DFT results

| compound | symmetry | case | method | degree of spin polarisation around E$_F$ [%] | maximum local spin moment [μ_B] |
|---|---|---|---|---|---|
| Rb$_2$MoWCl$_{12}$ | #166 | +4.5% (0001) biaxial strain | MGGAC | 92.42 | 1.240 |
| Ca$_3$IrO$_6$ | #225 | - | AM05 | 4.16 | 0.548 |